r²SCAN+rVV10 gives a surface Zr atom (bonded to 6 O, and to O of the adsorbate; 1.3 Å below the adsorbate-free surface's top heavy atom) beside intact adsorbed SiMe3(OEt) on OH-terminated m-ZrO2(-111) (4.5 bridging OH nm⁻²) (adsorbed at an areal density of 0.75/nm²) (remark: a bond of the surface opens) a smallest bonded Zr–O distance of 2.02 Å, a distance from Zr to its farthest bonded O neighbor of 2.25 Å and a zirconium–oxygen bond distance to the adsorbate of 2.50 Å.